## TiSSe, two-dimensional (2D) nanosheet, two layers, turned 180°, S over Ti
PBE+D3(BJ) results
remark: doubtful
E_vac − EF: 5.4 eV

## Al2GeI2, two-dimensional (2D) nanosheet, two layers, parallel, I over I
r2SCAN+D3(BJ) results
E_vac − EF: 4.5 eV

## carbon (C), two-dimensional (2D) nanosheet, two layers, parallel, C over C
r2SCAN+rVV10 results
remark: doubtful
E_vac − EF: 4.3 eV

## tantalum disulphide (TaS2), two-dimensional (2D) nanosheet
DFT (LDA) results
E_vac − EF: 6.1 eV

## zirconium(IV) telluride (ZrTe2), two-dimensional (2D) nanosheet, two layers, parallel, Te over a deeper Te
PBE+D3(BJ) results
E_vac − EF: 4.9 eV

## titanium disulphide (TiS2), two-dimensional (2D) nanosheet, two layers, parallel, S over Ti
PBE+D3(BJ) results
E_vac − EF: 5.8 eV

## VTeSe, two-dimensional (2D) nanosheet, two layers, parallel, Se over a hollow
vdW-DF results
remark: doubtful
E_vac − EF: 4.8 eV

## B2S2Te, sheet, two layers, turned 180°, S over B
DFT (LDA) results
E_vac − EF: 3.8 eV

## VS2, sheet
PBE+D3(BJ) results
E_vac − EF: 5.5 eV

## NbSSe, two-dimensional (2D) nanosheet, two layers, parallel, Se over a hollow
DFT (r2SCAN) results
remark: doubtful
E_vac − EF: 6.0 eV

## HfSTe, two-dimensional (2D) nanosheet, two layers, parallel, S over Te
DFT-PBE results
remark: doubtful
E_vac − EF: 4.7 eV

## niobium(IV) selenide (NbSe2), two-dimensional (2D) nanosheet, two layers, turned 180°, Se over Nb
PBE+D3(BJ) results
E_vac − EF: 5.5 eV

## GeSSe, two-dimensional (2D) nanosheet, two layers, turned 180°, Se over S
PBEsol+D3(BJ) results
remark: doubtful
E_vac − EF: 6.0 eV

## ScBiSe2Te, two-dimensional (2D) nanosheet, two layers, turned 180°, Te over a deeper Se
PBE+D3(BJ) results
remark: doubtful
E_vac − EF: 3.9 eV

## germanium(IV) selenide (GeSe2), two-dimensional (2D) nanosheet, two layers, parallel, Se over Se
DFT (LDA) results
E_vac − EF: 5.8 eV

## TlGaSeTe, two-dimensional (2D) nanosheet
PBE+D3(BJ) results
remark: doubtful
E_vac − EF: 4.6 eV